BiSbTe3 (R3m), 2D form, 2 layers thick by r²SCAN+rVV10 -> hole effective mass m_h* harmonically averaged over directions 0.462 m_0
Li2MnF6 (P42/mnm) by PBEsol+U -> largest on-site spin moment 2.878 Bohr magnetons